Computed values

Crystal  Symmetry  System  Method  Remark  Result  measured
InAl7N8  Cm  P on In's site, an ordered alloy  HSE  the host's gap may be too narrow  transition level ε(0/2+) measured from the VBM 3.95 eV; transition level ε(0/2+) measured down from the CBM 0.60 eV  -
Fe on W's site beside a vacancy of S in free-standing monolayer 2H-WS2  -  -  dielectric-dependent range-separated hybrid r²SCAN  such values missed their lab check  transition level ε(0/+) measured from the VBM 0.67 eV; transition level ε(0/+) measured down from the CBM 2.26 eV; vacuum-aligned ε(+1/0) -5.76 eV; transition level ε(-/0) measured from the VBM 1.71 eV; transition level ε(-/0) measured down from the CBM 1.22 eV; vacuum-aligned ε(0/-1) -4.72 eV  -
N substitutional at the Se site of freestanding single-layer GaSe  -  -  dielectric-dependent range-separated hybrid r²SCAN  such values missed their lab check  transition level ε(-/0) measured from the VBM 1.62 eV; transition level ε(-/0) measured down from the CBM 2.11 eV; vacuum-aligned ε(0/-1) -5.17 eV  -
2H-WSe2  P63/mmc  Zr on W's site  r²SCAN+rVV10 with HSE06 band edges  less sure for a partly filled d or f shell  transition level ε(2-/-) measured from the VBM 0.76 eV; transition level ε(2-/-) measured down from the CBM 0.74 eV  -
diamond-cubic Ge  Fd3̄m, no. 227  substitutional H dopant (H_Ge)  DD-RSH-CAM  an unsure finite-size correction; spin-orbit coupling matters here, and is left out; may be too deep; this method missed its lab check  transition level ε(-/0) measured from the VBM 0.03 eV; transition level ε(-/0) measured down from the CBM 0.68 eV  -
Zr on N's site in free-standing monolayer ZrNCl (β)  -  -  r²SCAN+rVV10  depends on the cell's size; the carrier is lower when delocalised; the same atoms are lower as another defect; such values missed their lab check  transition level ε(-/0) measured from the VBM 2.96 eV; transition level ε(-/0) measured down from the CBM -0.77 eV; vacuum-aligned ε(0/-1) -3.99 eV  -
rutile GeO₂  -  Zn incorporated on the Ge sublattice (Zn_Ge)  DD-RSH-CAM  a charge may not be stable; the host's gap may be too wide  transition level ε(-/0) measured from the VBM 1.46 eV; transition level ε(-/0) measured down from the CBM 3.78 eV; transition level ε(2-/-) measured from the VBM 1.49 eV; transition level ε(2-/-) measured down from the CBM 3.74 eV  -
sphalerite ZnTe  -  Cu interstitial defect (Cuᵢ)  G0W0@r²SCAN + r²SCAN+rVV10 relaxation energies  a lower state may be missing; the guest may have taken a host atom's site; spin-orbit coupling matters here, and is left out; less sure for a partly filled d or f shell; not converged with the cell's size; not checked against measurements  transition level ε(-/+) measured from the VBM 2.06 eV  -
a vacancy of S beside a vacancy of S across the layer in free-standing monolayer GeS (puckered)  -  -  rev-vdW-DF2  such values missed their lab check  transition level ε(-/0) measured from the VBM 1.39 eV; transition level ε(-/0) measured down from the CBM 0.27 eV; vacuum-aligned ε(0/-1) -3.77 eV  -
InGaZnO₄  P2/m, no. 10  Zn antisite on the Ga site (Zn_Ga), with its cations ordered, net spin 2 μB at charge +1 and 1 μB at charge 0, in a metastable form at charge +1  DD-r²SCAN  -  transition level ε(0/+) measured from the VBM 0.61 eV; transition level ε(0/+) measured down from the CBM 3.47 eV  -
additional tin atom in the amorphous SiO₂ matrix  -  mean over cells' lowest sites  DD-PBE0 on r²SCAN geometries  not checked against measurements; a learned potential made the glass  transition level ε(+/2+) measured from the VBM 5.04 eV; transition level ε(0/+) measured from the VBM 6.41 eV  -
Re substitutional at the Ti site of freestanding single-layer TiS₃  -  -  r²SCAN+rVV10  a shallow level, mostly set by the cell's size; depends on the cell's size; such values missed their lab check  transition level ε(0/+) measured from the VBM 0.28 eV; transition level ε(0/+) measured down from the CBM 0.24 eV; vacuum-aligned ε(+1/0) -5.31 eV  -
an extra Tl atom in amorphous Si3N4  -  mean over cells' lowest sites  PBEsol on r²SCAN geometries  not checked against measurements; a learned potential made the glass; the guest binds to a flaw of the glass in some cells; charge or spin leaves the guest in some cells; inside a band  transition level ε(+/3+) measured from the VBM -0.33 eV  -
cubic GaAs  -  Cr incorporated on the Ga sublattice (Cr_Ga), net spin 2 μB at charge +1 and 3 μB at charge 0  HSE  may be a broken-symmetry spin state  transition level ε(0/+) measured from the VBM 0.06 eV; transition level ε(0/+) measured down from the CBM 1.29 eV  GaAs (F-43m): defect level above the valence band 0.4 eV (for Cr, donor, substitutional, absorption photoionization), defect level above the valence band 0.5 eV (for Cr, hole trap, donor-like, Cr3+/Cr4+ level of isolated Cr on Ga site, approximate, photocapacitance and DLTS)
bixbyite In₂O₃  Ia3̄, no. 206  Cu interstitial defect (Cuᵢ)  HSE06 + a hydrogenic model with r²SCAN's band mass  a lower state may be missing; less sure for a partly filled d or f shell; the host's gap may be too narrow; this method missed its lab check  transition level ε(0/+) measured from the VBM 2.58 eV; transition level ε(0/+) measured down from the CBM 0.03 eV  -
N_S in free-standing monolayer 1T-SnS₂  -  -  rev-vdW-DF2  such values missed their lab check  transition level ε(-/0) measured from the VBM 0.93 eV; transition level ε(-/0) measured down from the CBM 0.56 eV; vacuum-aligned ε(0/-1) -6.02 eV  -
CuAu-I GaAlAs₂  -  W incorporated on the Ga sublattice (W_Ga), an ordered alloy  r²SCAN with HSE06 band edges  spin-orbit coupling matters here, and is left out; less sure for a partly filled d or f shell  transition level ε(0/+) measured from the VBM 1.14 eV; transition level ε(0/+) measured down from the CBM 0.71 eV; transition level ε(-/0) measured from the VBM 1.73 eV; transition level ε(-/0) measured down from the CBM 0.12 eV  -
alpha-quartz SiO2  P3221  Hf on Si's site next to interstitial H, net spin 0 μB at charge +1 and 1 μB at charge 0  HISS  one charge is never the lowest (negative U); this method missed its lab check  transition level ε(0/+) measured from the VBM 6.49 eV; transition level ε(0/+) measured down from the CBM 2.49 eV  -
wurtzite GaN  P6₃mc, no. 186  Si incorporated on the N sublattice (Si_N), net spin 1 μB at charge +2 and 2 μB at charge +1, in a metastable form at charge +2  HISS  one charge is never the lowest (negative U); the same atoms are lower as another defect; this method missed its lab check  transition level ε(+/2+) measured from the VBM 0.66 eV; transition level ε(+/2+) measured down from the CBM 3.39 eV  GaN (P63mc): defect level below the conduction band 0.029 eV (for Si, donor, from zero-field 1s-2p transition energy taken as 3/4 of binding energy, magneto-optical 1s-2p+ absorption)
monoclinic ZrO2  P21/c  Cu on Zr's site  G0W0@r²SCAN + r²SCAN relaxation energies  less sure for a partly filled d or f shell; the carriers may be the host's own; a charge may not be stable; the host's gap may be too narrow; not converged with the cell's size; not checked against measurements  transition level ε(2+/3+) measured from the VBM 0.22 eV  -
o-HfO₂  Pca2₁, no. 29  Sr incorporated on the Hf sublattice (Sr_Hf), in its lowest form at each charge  DD-r²SCAN  not checked against measurements  transition level ε(2-/0) measured from the VBM 1.51 eV; pressure coefficient of the energy separation from the VBM up to the (0/-2) level 2 meV/GPa; d[EC − ε(0/-2)]/dP 10 meV/GPa  -
extra S atom at an interstitial site inside free-standing monolayer GaS  -  -  r²SCAN+rVV10 + spin-orbit coupling  the same atoms are lower as another defect; such values missed their lab check  transition level ε(2-/-) measured from the VBM 3.34 eV; transition level ε(2-/-) measured down from the CBM -0.54 eV; vacuum-aligned ε(-1/-2) -3.15 eV  -
Se interstitial embedded within the layer of free-standing single-layer Janus 2H-WSSe  -  -  r²SCAN+rVV10  the same atoms are lower as another defect; such values missed their lab check  transition level ε(-/0) measured from the VBM 2.07 eV; transition level ε(-/0) measured down from the CBM -0.22 eV; vacuum-aligned ε(0/-1) -3.60 eV; transition level ε(2-/-) measured from the VBM 2.36 eV; transition level ε(2-/-) measured down from the CBM -0.51 eV; vacuum-aligned ε(-1/-2) -3.31 eV  -
bixbyite Dy2O3  -  C on Dy's site, on the 24d site with 6 O neighbours at a mean 2.28 Å  r²SCAN with HSE06 band edges  a charge may not be stable; the host's gap may be too narrow; this method missed its lab check; 4f levels left out  transition level ε(2-/-) measured from the VBM 5.03 eV; transition level ε(2-/-) measured down from the CBM 0.43 eV; transition level ε(3-/2-) measured from the VBM 5.07 eV; transition level ε(3-/2-) measured down from the CBM 0.38 eV  -